DFT results

formula, symmetry, method, electron band mass [mₑ]
Al3P2As, P3m1, LDA, 0.32